Simulation summary

Q: What does HSE06 ΔSCF on r2SCAN geometries give for an In atom (with a share of the trapped electrons; neighbours O at 2.10, 2.11, 2.23 and 2.36 Å; nearest metal In at 2.70 Å; 1.76 Å from the defect) at an O vacancy (charge 0; the missing O was bonded to 2 In and 1 Zn; nearest metals In at 1.8 Å, In at 1.8 Å, Zn at 2.9 Å, Zn at 3.4 Å and Ga at 3.6 Å) in amorphous InGaZnO4 (remark: not checked against measurements; a learned potential made the glass)?
A: The core-level In 3d binding-energy shift (relative to its element's mean in the defect-free film) is -0.54 eV.